Calculated properties

ZnSiBi2 [I-42d], (101) surface
functional: DFT-r2SCAN
γ_surf: 0.53 J/m^2

C4S2F12 [P21/c], (010) surface
functional: r²SCAN+rVV10
γ_surf: 0.12 J/m^2

BeCdGe2As4 [I-4], (110) slab
functional: r²SCAN+rVV10
γ_surf: 0.82 J/m^2

Zr4PtAl [I422], (211) slab
functional: DFT-r2SCAN
γ_surf: 1.72 J/m^2

LiLaPd2 [Pmmn], (012) slab
functional: DFT-r2SCAN
γ_surf: 0.91 J/m^2

YCu9Sn2 [P4/mbm], (211) slab
functional: DFT-r2SCAN
γ_surf: 1.43 J/m^2

Li2TaO3 [Immm], (001) surface
functional: DFT-r2SCAN
γ_surf: 1.05 J/m^2

Ra3GeO5 [I4/mcm], (211) slab
functional: DFT-r2SCAN
remark: may be polar
γ_surf: 1.07 J/m^2